Calculated properties

We ran GGA-PBEsol on the point defect Sn_Sb (5-fold site) in La₂Pd₄AgSb₃ (C222, no. 21) (1 in 9) and found that its energy of substitution is 0.31 eV.